Calculated properties

(111)-oriented silicon in which every top surface atom carries one H atom, etch step (*Si)GeCl3 + HF(g) + H2O(g) → *SiH + GeCl3F(g) + H2O(g) (HF breaking the last Ge-Si back bond, with H2O as the proton's relay), 1.15 nm² slab model; HSE06-D3(BJ)//r2SCAN+rVV10 (remark: its k-points omit Γ, so the gap may be too wide); vacuum-aligned lowest unoccupied level of the product slab, free of gaseous products -3.45 eV
Ge(110), with one H on each top Ge atom, etch step (*Ge)(*GeH)2Ge• + COF2(g) → (*Ge)(*GeH)2GeF + COF(g) (the dangling bond taking F from COF2), 1.36 nm² cell; HSE06-D3(BJ)//r2SCAN+rVV10 (remark: its k-points omit Γ, so the gap may be too wide); vacuum-aligned lowest unoccupied level of the product slab, free of gaseous products -2.88 eV